Task: estimate the GLLB-SC result for AgNCO (R3m) (on the lattice of NaNCO).
Answer: electron effective mass 0.68 m_e

Task: estimate the DFT-r2SCAN result for Ag2In2SeS3 (C2).
Answer: electron effective mass 0.11 m_e

Task: estimate the DFT (LDA) result for pyrite-type MgTe₂ (+1.5% biaxial strain in the (111) plane).
Answer: electron effective mass 0.41 m_e

Q: What does DFT-r2SCAN give for LaYLu₂O₆ (R32) (at 8 GPa)?
A: The electron effective mass is 0.58 m_e.

Task: estimate the LAK result for ordered Ga₀.₈Al₀.₂P (R3m) (+6.75% shear strain between [11-20] and [1-100]).
Answer: electron effective mass 0.39 m_e

Task: estimate the DFT-PBE result for InGa₂Al₃N₆ (Cm) (+2.4% biaxial strain in the (010) plane).
Answer: electron effective mass 0.19 m_e

Task: estimate the DFT-r2SCAN result for Ba₂TiSnO₆ (P4/mmm).
Answer: electron effective mass 0.39 m_e

Task: estimate the WC result for ordered PbZr₀.₅Hf₀.₅O₃ (P4/mmm) (remark: doubtful).
Answer: electron effective mass 0.27 m_e

Task: estimate the DFT-PBEsol result for BaMg2F6 (P-3m1).
Answer: electron effective mass 0.48 m_e

Task: estimate the PBEsol+D3 result for ordered Sn₀.₂Si₀.₈C (I4̄m2) (+5.4% shear strain between [100] and [001]).
Answer: electron effective mass 0.29 m_e

Task: estimate the DFT-PBE result for an isolated sheet of AgBP₂S₆ (-1.5% biaxial strain in its plane) (remark: doubtful).
Answer: electron effective mass 0.73 m_e

Task: estimate the DFT (LDA) result for rutile SnO2 (P42/mnm).
Answer: electron effective mass 0.19 m_e
In the lab, it shows an electron mass of 0.3 m_e (density-of-states).

Task: estimate the DFT-PBE result for LaSb₂FeO₆ (R3) (remark: doubtful).
Answer: electron effective mass 6.39 m_e

Q: What does DFT-PBEsol give for LaLuSi2O7 (C2)?
A: The electron effective mass is 0.51 m_e.

Q: What does r2SCAN+D3(BJ) give for ordered In₀.₇₅Ga₀.₂₅Se₀.₇₅S₀.₂₅ (P3m1)?
A: The electron effective mass is 0.13 m_e.

Q: What does GLLB-SC give for YGaAl₄N₆ (Cm) (+4.5% biaxial strain in the (100) plane)?
A: The electron effective mass is 0.30 m_e.